{"formula": "Sr₄Se₃", "sg": "R-3m", "xc": "r2SCAN+rVV10", "ε2^inter(0.5 eV)": 20, "ε2^inter(0.75 eV)": 6.3, "ε2^inter(1 eV)": 2.7, "ε2^inter(1.25 eV)": 2.0, "ε2^inter(1.5 eV)": 1.7, "ε2^inter(2 eV)": 2.0}
{"formula": "AgBi2F11", "sg": "Ibam", "xc": "r²SCAN", "ρλ figure of merit along the worst transport axis [×10⁻¹⁶ Ω m²]": 264}